Computed values

DFT (PBEsol) predicts that monoclinic ScHf$_6$N (C2/c) has a net spin moment of 0.00 μ_B/atom.